compound	symmetry	case	method	result
Co2Ni2GeSi	P-6m2	on the lattice of Pd2Ni2GeSi	DFT (PBE)	nearest-neighbor distance averaged over all atoms 2.437 angstrom; ⟨d$_{NN}$⟩ (Co site, 14-fold coordination) 2.731 angstrom
Ga2AlAsSb2	Imm2	+1.5% shear strain between [001] and [100]	DFT (PBE)	nearest-neighbor distance averaged over all atoms 2.597 angstrom; minimum distance from As to its nearest neighbors 2.528 angstrom; maximum first-shell As–neighbour separation r$_{max}$ 2.558 angstrom
TaNb$_{6}$C$_{7}$	P$\bar{6}$m2, No. 187	on the lattice of TaNb6N7	DFT (PBE)	nearest-neighbor distance averaged over all atoms 2.235 angstrom; ⟨d$_{NN}$⟩ (C site, 6-fold coordination) 2.236 angstrom
Pt2GeSi	Pmn21	+1% biaxial strain in the (010) plane, other dimensions held	DFT (PBEsol)	nearest-neighbor distance averaged over all atoms 2.462 angstrom; minimum distance from Pt to its nearest neighbors 2.423 angstrom; maximum first-shell Pt–neighbour separation r$_{max}$ 3.056 angstrom
ordered Mg$_{0.75}$Zn$_{0.25}$O	P$\bar{4}$3m, No. 215	-1.5% biaxial strain in the (001) plane, other dimensions held	DFT (PBE)	nearest-neighbor distance averaged over all atoms 1.972 angstrom; minimum distance from O to its nearest neighbors 1.968 angstrom; maximum first-shell O–neighbour separation r$_{max}$ 1.999 angstrom
CuAuTe$_{2}$	R$\bar{3}$m, No. 166	on the lattice of CuSbTe2	DFT (PBEsol)	nearest-neighbor distance averaged over all atoms 2.880 angstrom; ⟨d$_{NN}$⟩ (Au site, 6-fold coordination) 2.960 angstrom
Zr$_{2}$MoN$_{3}$	P$\bar{3}$m1, No. 164	on the lattice of Ti2MoN3	DFT (PBEsol)	nearest-neighbor distance averaged over all atoms 2.104 angstrom; ⟨d$_{NN}$⟩ (Zr site, 6-fold coordination) 2.139 angstrom
Sn3GeO8	C2/m	+3% biaxial strain in the (001) plane, other dimensions held	DFT (PBEsol)	nearest-neighbor distance averaged over all atoms 2.010 angstrom; minimum distance from Ge to its nearest neighbors 1.964 angstrom; maximum first-shell Ge–neighbour separation r$_{max}$ 1.983 angstrom
1T-TaSe$_{2}$	P$\bar{3}$m1, No. 164	-4.5% biaxial strain in the (0001) plane, other dimensions held	PBE+D3(BJ)	nearest-neighbor distance averaged over all atoms 2.566 angstrom; minimum distance from Ta to its nearest neighbors 2.566 angstrom; maximum first-shell Ta–neighbour separation r$_{max}$ 2.566 angstrom
Hf$_{2}$ZrCN	R3m, No. 160	-1.5% biaxial strain in the (0001) plane, other dimensions held	r2SCAN meta-GGA	nearest-neighbor distance averaged over all atoms 2.221 angstrom; minimum distance from C to its nearest neighbors 2.202 angstrom; maximum first-shell C–neighbour separation r$_{max}$ 2.353 angstrom
ZrSi$_{2}$C$_{2}$Sn	P3m1, No. 156	on the lattice of GeSi2C2Sn	DFT (PBEsol)	nearest-neighbor distance averaged over all atoms 1.964 angstrom; ⟨d$_{NN}$⟩ (Zr site, 3-fold coordination) 2.557 angstrom
HfMoS$_{4}$	-	two-dimensional (2D) nanosheet	DFT (PBEsol)	nearest-neighbor distance averaged over all atoms 2.434 angstrom; height difference Δz between the highest and lowest atoms 3.158 angstrom; unit-cell parameter a 3.283 angstrom; b-axis length 5.810 angstrom; ⟨d$_{NN}$⟩ (Hf site, 6-fold coordination) 2.519 angstrom
CaCdSn	P$\bar{6}$2m, No. 189	+1.12% shear strain between [11-20] and [1-100]	DFT-LDA	nearest-neighbor distance averaged over all atoms 2.961 angstrom; minimum distance from Sn to its nearest neighbors 2.835 angstrom; maximum first-shell Sn–neighbour separation r$_{max}$ 3.189 angstrom
MgAl	P2/m, No. 10	+1% uniaxial strain along [001], other dimensions held	DFT (PBEsol)	nearest-neighbor distance averaged over all atoms 2.901 angstrom; minimum distance from Mg to its nearest neighbors 2.933 angstrom; maximum first-shell Mg–neighbour separation r$_{max}$ 3.502 angstrom
AgGaSeTe	Cm, No. 8	-2.4% uniaxial strain along [001], other dimensions held	r2SCAN meta-GGA	nearest-neighbor distance averaged over all atoms 2.628 angstrom; minimum distance from Te to its nearest neighbors 2.775 angstrom; maximum first-shell Te–neighbour separation r$_{max}$ 3.239 angstrom
epsilon-Ti$_{2}$N	-	-2.4% biaxial strain in the (001) plane, other dimensions held	r2SCAN meta-GGA	nearest-neighbor distance averaged over all atoms 2.020 angstrom; minimum distance from Ti to its nearest neighbors 2.020 angstrom; maximum first-shell Ti–neighbour separation r$_{max}$ 2.056 angstrom
ordered In$_{0.75}$Ga$_{0.25}$Se	-	two-dimensional (2D) nanosheet, +1% biaxial strain in its plane	DFT (PBEsol)	nearest-neighbor distance averaged over all atoms 2.553 angstrom; height difference Δz between the highest and lowest atoms 5.340 angstrom; minimum distance from In to its nearest neighbors 2.627 angstrom; maximum first-shell In–neighbour separation r$_{max}$ 2.758 angstrom
SnSbBr	P3m1	on the lattice of SnAsBr	r²SCAN+D3(BJ)	nearest-neighbor distance averaged over all atoms 2.888 angstrom; ⟨d$_{NN}$⟩ (Sb site, 3-fold coordination) 2.806 angstrom
YFe3	R-3m	+1.6% biaxial strain in the (0001) plane, other dimensions held	DFT (PBE)	nearest-neighbor distance averaged over all atoms 2.597 angstrom; minimum distance from Fe to its nearest neighbors 2.458 angstrom; maximum first-shell Fe–neighbour separation r$_{max}$ 2.599 angstrom
ZrTe$_{2}$	-	two-dimensional (2D) nanosheet, +1% uniaxial strain along a shortest lattice vector, other dimensions held	DFT (PBE)	nearest-neighbor distance averaged over all atoms 2.910 angstrom; height difference Δz between the highest and lowest atoms 3.585 angstrom; minimum distance from Te to its nearest neighbors 2.910 angstrom; maximum first-shell Te–neighbour separation r$_{max}$ 2.915 angstrom
AlTaO$_{4}$	Cmc2$_{1}$, No. 36	on the lattice of ScTaO4	DFT (PBE)	nearest-neighbor distance averaged over all atoms 1.859 angstrom
Ag$_{12}$Sn$_{3}$Sb	Pmm2, No. 25	+1.6% uniaxial strain along [001], other dimensions held	r2SCAN meta-GGA	nearest-neighbor distance averaged over all atoms 2.963 angstrom; minimum distance from Sn to its nearest neighbors 2.966 angstrom; maximum first-shell Sn–neighbour separation r$_{max}$ 3.103 angstrom
SrSnO3	P3m1	on the lattice of SrCeO3	DFT (PBE)	nearest-neighbor distance averaged over all atoms 2.272 angstrom; ⟨d$_{NN}$⟩ (Sn site, 7-fold coordination) 2.366 angstrom
InAlO$_{3}$	Cm, No. 8	+2% biaxial strain in the (010) plane, other dimensions held	DFT (PBE)	nearest-neighbor distance averaged over all atoms 1.928 angstrom; minimum distance from O to its nearest neighbors 1.829 angstrom; maximum first-shell O–neighbour separation r$_{max}$ 2.143 angstrom
ordered ZrPtS$_{0.5}$Se$_{3.5}$	P3m1, No. 156	on the lattice of Ti2Pt2SSe7	PBE+D3(BJ)	nearest-neighbor distance averaged over all atoms 2.554 angstrom; ⟨d$_{NN}$⟩ (Zr site, 6-fold coordination) 2.633 angstrom
TiNb$_{3}$O$_{8}$	P2/m, No. 10	on the lattice of TiV3O8	DFT (PBEsol)	nearest-neighbor distance averaged over all atoms 1.914 angstrom; ⟨d$_{NN}$⟩ (Nb site, 6-fold coordination) 1.977 angstrom
corundum-type In$_{2}$O$_{3}$	R$\bar{3}$c, No. 167	+1% biaxial strain in the (10-10) plane, other dimensions held	DFT (PBE)	nearest-neighbor distance averaged over all atoms 2.170 angstrom; minimum distance from In to its nearest neighbors 2.170 angstrom; maximum first-shell In–neighbour separation r$_{max}$ 2.308 angstrom
ordered CdSe$_{0.5}$Te$_{0.5}$	-	two-dimensional (2D) nanosheet	rev-vdW-DF2	nearest-neighbor distance averaged over all atoms 2.825 angstrom; height difference Δz between the highest and lowest atoms 9.856 angstrom; unit-cell parameter a 4.050 angstrom; mean radius of the first coordination shell around the cadmium site 2.852 angstrom
InGa$_{3}$Al$_{2}$Sb$_{6}$	Cm, No. 8	-2.4% uniaxial strain along [010], other dimensions held	DFT (PBEsol)	nearest-neighbor distance averaged over all atoms 2.643 angstrom; minimum distance from Sb to its nearest neighbors 2.610 angstrom; maximum first-shell Sb–neighbour separation r$_{max}$ 2.775 angstrom
FePdPt$_{2}$	P4/mmm, No. 123	on the lattice of FePdNi2	DFT (PBEsol)	nearest-neighbor distance averaged over all atoms 2.550 angstrom; ⟨d$_{NN}$⟩ (Pt site, 12-fold coordination) 2.555 angstrom
Ti8Al4CN3	P2/m	+3% biaxial strain in the (001) plane, other dimensions held	DFT (PBE)	nearest-neighbor distance averaged over all atoms 2.313 angstrom; minimum distance from N to its nearest neighbors 2.118 angstrom; maximum first-shell N–neighbour separation r$_{max}$ 2.122 angstrom
monoclinic AlNbO4	C2/m	+3.6% shear strain between [001] and [010]	DFT (PBEsol)	nearest-neighbor distance averaged over all atoms 1.859 angstrom; minimum distance from Al to its nearest neighbors 1.854 angstrom; maximum first-shell Al–neighbour separation r$_{max}$ 1.978 angstrom